Simulation summary

formula	system	functional	remark	ionization energy from the bulk VBM at the surface with the higher vacuum level [eV]	ionisation potential from the bulk valence band maximum at the lower-vacuum-level face [eV]
freestanding ZrO2 membrane with (110) faces and 8 cation layers, derived from the polar oIII polymorph (Pca2_1)	polar axis c, at -3% biaxial strain, bare	one-shot HSE06 on r2SCAN+rVV10 orbitals and geometries	this method missed its lab check; it may have no barrier to the lower form; only metastable; the k-mesh can miss a band edge	7.73	6.86